{"compound": "monoclinic La4Se3SCl4", "space_group": "Pm", "method": "HSE06 hybrid DFT", "K0 [GPa]": 66}
{"compound": "monoclinic potassium lead selenide (K3PbSe3)", "space_group": "C2/m", "method": "PBEsol0", "calculated band gap [eV]": 1.9}
{"compound": "InAl3BiAs3", "space_group": "Pm", "method": "PET-MAD-S 1.6 (machine-learned potential)", "lowest optical phonon frequency at Γ (imaginary shown as negative) [cm-1]": 41.45}
{"compound": "tetragonal Ti4IrCu intermetallic", "space_group": "P4/mmm", "method": "PET-OMat-S (machine-learned potential)", "ΔEf [eV per atom]": -0.4}
{"compound": "chalcopyrite MgSnP2", "method": "r2SCAN meta-GGA", "mass density [g/cm³]": 3.401, "mean nearest-neighbour (NN) spacing [Å]": 2.527, "unit-cell edge length a [Å]": 5.900, "lattice parameter c [Å]": 11.50, "Mg-site bond length averaged over the 4 nearest neighbours [Å]": 2.546}
{"compound": "orthorhombic strontium palladium arsenide (SrPdAs)", "space_group": "Cmcm", "method": "HSE06 hybrid DFT", "average volume per atom [Å3/atom]": 24}
{"compound": "tetragonal V2Co intermetallic", "space_group": "I4/mcm", "method": "DFT-LDA", "calculated band gap [eV]": 0.0}
{"compound": "BaHN", "space_group": "Pnma", "method": "SCAN+rVV10", "conduction-band effective mass [m₀]": 0.59}
{"compound": "tetragonal Ba4Mg4Cu3Ag intermetallic", "space_group": "I4mm", "method": "r2SCAN meta-GGA", "mass density [g/cm³]": 4.255, "mean nearest-neighbour (NN) spacing [Å]": 2.983, "unit-cell edge length a [Å]": 6.324, "lattice parameter c [Å]": 18.44, "average bond length from Cu to its 4 closest atoms [Å]": 2.747, "average bond length from Ag to its 4 closest atoms [Å]": 2.857}
{"compound": "tetragonal cobalt hafnium silicide (Co2HfSi2)", "space_group": "I4/mmm", "system": "shear strain of +2.4% between the [100] and [001] directions", "method": "MACE-MPA-0 (machine-learned potential)", "strain energy per atom [meV per atom]": 2.542, "shearing stress [GPa]": 2.509}
{"compound": "cubic Ta2NbIr intermetallic", "space_group": "Fm-3m", "method": "HSE06 hybrid DFT", "remark": "doubtful: it includes the strain energy of another functional's geometry", "ΔEf [eV per atom]": -0.5}
{"compound": "Ta2SiGe", "space_group": "Cmmm", "method": "r2SCAN meta-GGA", "density of states within about 0.2 eV of the Fermi energy [states/eV per atom]": 0.398, "Fermi-surface average of vF [10⁵ m/s]": 7.822}